First-principles data

formula; symmetry; functional; calculated Eg [eV]
Li3AgC4; R32; HSE06 hybrid DFT; 3.8
KAgBi2O4; P-1; r2SCAN meta-GGA; 1.9
LiCuNbBr7; #5; HSE06 hybrid DFT; 1.0
KLi3Zr2Br12; #5; HSE06 hybrid DFT; 3.9
MgB2O4; #5; r2SCAN0; 10.2
Zr6TcSn2; P-62m; r2SCAN meta-GGA; 0.0
LiCuBeS2; #156; r2SCANh; 2.9
BaBeSi2O6; #4; HSE06 hybrid DFT; 7.2